Task: estimate the r2SCAN+rVV10 on r2SCAN geometries result for an additional nickel atom in the amorphous MgSiO3 matrix (charge state +2, E_F at midgap, averaged over the lowest-energy site of each cell) (remark: not checked against measurements; a learned potential made the glass; the glass settled further in some cells).
Answer: solution energy relative to bulk Ni 1.71 eV and dissolution energy with respect to a free Ni atom -3.14 eV

Task: estimate the rev-vdW-DF2 result for the reaction AlH(CH3)2* → Al(CH3)2* + H* on Al/Sc-terminated Al3Sc(111) precovered with 5.2 I per nm² (1.16 nm² cell) (remark: this method missed its lab check on clean surfaces' barriers; an adsorbed state may be short-lived).
Answer: E_TS − E_IS, with the adsorbed reactant as initial state 0.09 eV

Q: What does rev-vdW-DF2 give for RuH(PF3)4(ads) → RuH(PF3)3(ads) + PF3(ads) on mixed-terminated (Al/Ru) RuAl(110) (remark: this method puts whole depositions too far uphill)?
A: The reaction energy E_rxn, non-interacting separate adsorbates is -0.99 eV.

Task: estimate the harmonic transition-state theory on rev-vdW-DF2 result for the reaction HI* → H* + I* on Mo(110) precovered with 2.9 (CH3)3CN per nm² (1.75 nm² cell) (remark: this method missed its lab check on clean surfaces' barriers; the saddle is mainly another motion than the bond's breaking).
Answer: log10(k_f/s⁻¹) at 200 °C 11.4, log10(k_f/s⁻¹) at 300 °C 11.6, log10(k_f/s⁻¹) at 400 °C 11.8 and 300 °C reverse rate constant per site at unit coverages, log10(k/s⁻¹) -10.4

Q: What does DFT (LDA) give for layered hexagonal Al0.75Sc0.25N (held flat) where O fills 6.25% of the anion sites and compensating vacancies fill 2.08% of the cation sites (film constrained in plane to the (0001) net of the wurtzite phase, equibiaxial strain +3%, alloy modeled by one Al35Sc12N45O3 SQS) (remark: not checked against measurements)?
A: The unit-cell dimension a is 3.299 Å and the unit-cell edge c is 4.273 Å.

Task: estimate the r2SCAN on HSE06 geometries result for Al at the Mg position paired with Ti at the Mg position in MgO (charge +1, spin 1, about C2v symmetry, nucleus: O with 1 Al at 1.96 Å and 5 Mg at 2.10 to 2.25 Å, 4.59 Å from the atom with the most spin, mean of 2 alike) (remark: in a test radical the isotropic part was over 25% off the all-electron value).
Answer: isotropic hyperfine parameter a for ¹⁷O -0.71 MHz and ¹⁷O dipolar hyperfine coupling T (A∥ = a_iso + 2T) -0.14 MHz

Task: estimate the CCSD(T)//ωB97X-D3(BJ) result for the gas-phase dissociative ionization e⁻ + IrCp(N2) → Ir(N2) + Cp⁺ + 2 e⁻ (remark: not checked against measurements).
Answer: thermodynamic threshold (T = 0 K) 11.96 eV

Q: What does r2SCAN ΔSCF on r2SCAN+rVV10 geometries give for an O atom (in H2IO3Si; bonded to O and Si) of the adsorbed product of the step O-SiH2I* + O3 → O-SiHI(OOOH)* (earlier: SiH2I2 binds at O-H and loses I as HI) on α-cristobalite SiO2(101) with 4.9 Q³ silanols/nm² (surface coverage 0.61 nm⁻²) (remark: not checked against measurements; the product may have lower forms)?
A: The ΔBE(O 1s) vs. O bonded to O in O3(g) is -2.80 eV, the initial-state contribution to the O 1s core-level shift relative to O bonded to O in gas-phase O3 is -1.07 eV and the final-state effect on the oxygen 1s core-level shift from oxygen bonded to another O atom in an isolated O3 molecule is -1.73 eV.